wurtzite ZnO in P63mc, S on O's site, neutral, 1e20 defects/cm³ by r2SCAN + T-matrix and Boltzmann transport (remark: this method missed its lab check) => mean phonon relaxation rate due to defect scattering at 1.5 THz 1.3 ns⁻¹, mean phonon relaxation rate due to defect scattering at 2 THz 8.7 ns⁻¹, mean phonon relaxation rate due to defect scattering at 3 THz 34 ns⁻¹, mean phonon relaxation rate due to defect scattering at 4 THz 27 ns⁻¹
hexagonal wurtzite Al0.83Sc0.17N with compensating cation and N vacancies at sublattice site fractions of 4.17% and 4.17% respectively, 0 GPa, Al38Sc8N46 quasirandom supercell, single configuration by DFT (LDA) => ε_⊥^S (static, E ⊥ c) 9.25, κ_33 (static, fixed strain) 13.40
slab model of the orthorhombic Pca21 Hf0.5Zr0.5O2 (010) surface (free-standing, 6 cation layers), polar direction c, Hf/Zr/Hf/Zr plane sequence, each surface loses 1 O and gains as many NH per 27 Å² cell by r2SCAN+rVV10 (remark: not checked against measurements; sensitive to the arrangement of H) => average nearest-neighbour bond length in cation plane 1 starting from the higher-vacuum-level face 2.105 angstrom, average nearest-neighbour bond length in cation plane 2 starting from the higher-vacuum-level face 2.119 angstrom, average nearest-neighbour bond length in cation plane 3 starting from the higher-vacuum-level face 2.138 angstrom, average nearest-neighbour bond length in cation plane 4 starting from the higher-vacuum-level face 2.138 angstrom, average nearest-neighbour bond length in cation plane 5 starting from the higher-vacuum-level face 2.111 angstrom, average nearest-neighbour bond length in cation plane 6 starting from the higher-vacuum-level face 2.098 angstrom
interfacial In in the Cu(111)/Si3N4(0001) coincidence interface (beta polymorph of Si3N4), 1 solute per 0.50 nm², 9:1 surface unit cell match, twist angle 0°, Si3N4 strain -0.3% and -0.3% by DFT (PBEsol) (remark: the same calculation in r2SCAN missed its lab check; an idealized interface, with no sites tried inside the Si3N4; the conductor would break within itself first; the fracture surfaces are metastable; includes a transfer of charge that parted faces wouldn't have) => Δ(2γ_int) per solute atom in the Rice-Wang model, solute on the Si3N4 fracture surface (negative = embrittling) -0.25 eV
layer-ordered wurtzite AlN with Sc on 16.7% of cation sites, filling one basal plane after the next adjacent one, Al40Sc8N48 supercell, cell shape and volume relaxed to zero stress by DFT (PBEsol) => ε_⊥^S (static, E ⊥ c) 9.31, κ_33 (static, fixed strain) 10.80
Al (aluminum) in Fm-3m, v_{Al}-mediated Ru_{Al} diffusion, path: the lowest for long-range travel by RPBE (remark: a rival form or path lies close; the same calculation in PBEsol missed its lab check) => migration volume ΔV_m = ∂E_m/∂P 11.2 Å3, minimum ∂E_m/∂ε_biax over orientations, (111) plane, tensile strain positive -63 meV/%, biaxial strain sensitivity of the activation energy for migration, (111) plane, tension positive, signed maximum over orientations -51 meV/%, lowest (signed) strain coefficient of the migration energy among orientations, under uniaxial tension along [100] -33 meV/%, maximum strain derivative of the migration barrier over orientations, uniaxial stress along [100] (tensile strain positive) -7 meV/%
bare Si(100), with buckled dimers (p(2×2)), C atom (in CH3; bonded to 3 H, and to Si of the surface) of reacted AlHMe2 (split into CH4Al (on Si) and CH3 (on Si)), coverage 0.85 per nm² by r2SCAN+rVV10 (remark: other products may be lower) => d_C-H 1.09 angstrom, C(adsorbate)-Si(surface) bond distance 1.89 angstrom, vertical distance above the highest heavy atom of the adsorbate-free surface 1.4 angstrom
tetragonal (P42/nmc) HfO2 with W on 6.25% of the cation sites and compensating vacancies on 3.12% of the cation sites, stress-free, one quasi-random Hf29W2O64 cell by r2SCAN+rVV10 (remark: the tetragonal cell is distorted, and is tetragonal only on average) => V per cation 33.36 Å3
amorphous TiO2 with 4.1 OH per nm², reaction O-H* + Ru(chd)(CO)3 → O-Ru(CO)3(chd·H)* (Ru(chd)(CO)3 = tricarbonyl(1,3-cyclohexadiene)ruthenium), 1.46 nm² cell by rev-vdW-DF2//r2SCAN+rVV10 (remark: r2SCAN+rVV10 missed its lab check on barriers; one patch of a glass that a learned potential made) => E_TS − E_IS, with the adsorbed state as initial state (IS) 0.91 eV, energy of the transition state with respect to the separated reactants 0.11 eV
the gas-phase dissociative electron attachment e⁻ + Hf(SH)3 → Hf(SH)2 + SH⁻ by CCSD(T)//ωB97X-D3(BJ) (remark: not checked against measurements) => 0 K thermochemical threshold energy 1.53 eV
gaseous Ru(PhEt)(C4H6), name: (butadiene)(ethylbenzene)ruthenium by binary-encounter-Bethe (BEB) theory on Hartree-Fock orbitals with an ωB97M-V threshold (remark: not checked against measurements; Hartree-Fock's electronic state may differ from DFT's) => total electron ionization cross section at 8 eV 0.369 Å², total electron ionization cross section at 10 eV 1.33 Å², total electron ionization cross section at 12 eV 3.01 Å², total electron ionization cross section at 15 eV 6.32 Å², total electron ionization cross section at 20 eV 13.1 Å², total electron ionization cross section at 30 eV 23.2 Å²
bare W(110), triethylaluminium adsorbed, 1.13 nm² cell by rev-vdW-DF2//r2SCAN+rVV10 (remark: this method missed its lab check on desorption; a lower, reacted state exists) => molecular adsorption energy (negative if bound) -2.25 eV
an isolated pair of neutral Sr and Xe atoms, lowest electronic state found, head-on collision, by centre-of-mass energy by scalar-relativistic CCSD(T) (remark: not checked against measurements) => minimum internuclear distance at a collision energy of 1000 eV 0.706 angstrom, minimum internuclear distance at a collision energy of 3000 eV 0.497 angstrom
gaseous SiClBr3, name: tribromochlorosilane by PBE0-D3(BJ)//ωB97X-D3(BJ) (remark: not checked against measurements) => AEA 1.24 eV, vertical detachment energy (VDE) of the anion 2.93 eV
cubic diamond (carbon), NV center, most stable geometry for each charge state by hybrid DFT (HSE06) => change in defect formation energy at -1.5% volumetric strain under hydrostatic deformation, charge state 0 -2 meV, change in defect formation energy at +1.5% volumetric strain under hydrostatic deformation, charge state 0 -10 meV, formation energy shift for q = 0 under -2% in-plane biaxial strain on (001), energetically preferred orientation -165 meV, formation energy shift for q = 0 under +2% in-plane biaxial strain on (001), energetically preferred orientation -161 meV, formation enthalpy change of the defect in charge state 0 with uniaxial loading along [110] to -1% strain, preferred orientation -84 meV, formation enthalpy change of the defect in charge state 0 with uniaxial loading along [110] to +1% strain, preferred orientation -53 meV
technetium–cadmium neutral-atom pair in isolation, lowest-energy spin-unrestricted solution found by scalar-relativistic Hartree-Fock (remark: unlike r2SCAN's) => twice the total spin projection (2S_z) at 1.8 Å 5, twice the total spin projection (2S_z) at 2 Å 5
a free-standing (011) film of 8 cation layers cut from polar orthorhombic (Pca21) ZrO2, polar axis c, with 5 H2O taken up on each face per 38 Å² cell by one-shot HSE06 on r2SCAN+rVV10 orbitals and geometries (remark: the same calculation in r2SCAN+rVV10 missed its lab check; includes the effect of the field from its faces' net charge; rough, as the bare film leaves this phase) => E_ads per H2O on the clean slab (negative if exothermic) -0.759 eV
gas-phase reaction HfCp2Cl2 + cyclo[NHSiH2NHSiH2] → Hf(cyclo[NSiH2NHSiH2])CpCl2 + CpH, second reactant: a molecular model of a silazane ring of two Si; surface modeled: silicon nitride by transition-state theory with Eckart tunneling on ωB97M-V//ωB97X-D3(BJ) (remark: not checked against measurements; a structure keeps a stray imaginary mode) => log10 of the high-pressure-limit rate constant (cm³ molecule⁻¹ s⁻¹) at 100 °C -32.2, log10 of the high-pressure-limit rate constant (cm³ molecule⁻¹ s⁻¹) at 200 °C -28.7, log10 of the high-pressure-limit rate constant (cm³ molecule⁻¹ s⁻¹) at 300 °C -26.4, log10 of the high-pressure-limit rate constant (cm³ molecule⁻¹ s⁻¹) at 400 °C -24.8
the reaction Si(CH3)2(N(CH3)2)* → N(CH3)2* + Si(CH3)2* on Mo(110) by r2SCAN+rVV10//rev-vdW-DF2 (remark: not checked against measurements) => ΔE of reaction with adsorbates at infinite separation -0.06 eV
a-Al2O3/a-In3GaZn2O8 interface with a nearby oxygen vacancy, z = 2.6 Å into a-In3GaZn2O8 (z = 0 at interface 1), bonding neighbors: 3 In, 1 Zn, E_F = 0 at the a-In3GaZn2O8 VBM, O2 molecules as chemical potential reference by DFT (r2SCAN) (remark: one site in one model; not converged with the cell's size; not checked against measurements) => formation energy (q = +1) 2.43 eV
amorphous InGaZnO_x (In/Ga/Zn molar ratio 5/1/3), O atom (bonded to 2 In and 1 Zn; to 2 In and 2 Zn without the defect; 2.80 Å from the defect) at an O vacancy holding one H (charge +1; as H on metal; the missing O was bonded to 3 In and 1 Zn; nearest metals Zn at 1.8 Å, In at 2.2 Å, In at 2.3 Å, In at 2.5 Å and In at 3.6 Å) by DFT (r2SCAN) (remark: such values missed their lab check; a learned potential made the glass) => ¹⁷O quadrupolar coupling constant C_Q 4.99 MHz, asymmetry parameter η of the electric field gradient tensor 0.85
m-hafnium oxide, sodium dopant on a hafnium site, total magnetization (μB): 1 for q = 0, 0 for q = -1, metastable minimum for q = -1 by HISS (remark: one vibration describes it poorly; such values missed their lab check) => S_HR in charge state 0, from the geometry of charge state -1 73, effective mode energy in charge state 0, one-dimensional 0/-1 configuration coordinate 20 meV, S_HR in charge state -1, from the geometry of charge state 0 53, effective mode energy in charge state -1, one-dimensional 0/-1 configuration coordinate 33 meV, spectral width of the emission at T = 0 K (e⁻ capture, initial q = 0) 0.47 eV
gallium-doped Hf0.75Zr0.25O2 in the polar Pca2_1 phase, Ga on 6.25% of cation sites with compensating V_O on 1.56% of O sites, no applied stress, random alloy modelled by one Hf23Zr7Ga2O63 SQS, single-domain, axis convention: 1 the longest axis, 3 parallel to P on the fluorite-referenced branch by r2SCAN+rVV10 (remark: not checked against measurements) => C11 347 GPa, C22 394 GPa, C33 401 GPa, C23 133 GPa, C13 105 GPa, C12 135 GPa
4H-silicon carbide, defect pair of a boron dopant on a silicon site and hydrogen at an interstitial site, 4H polytype, charge 0, on the Si site with 4 C at 1.89 to 1.90 Å, atom: C with 1 B at 1.65 Å and 3 Si at 1.90 to 1.92 Å, 1.6 Å from the defect by HSE06 ΔSCF on r2SCAN geometries (remark: such values missed their lab check) => carbon 1s core-electron binding energy minus its value at the same site in the defect-free lattice 0.16 eV, ΔE_B(C 1s) relative to the perfect-crystal C site average 0.19 eV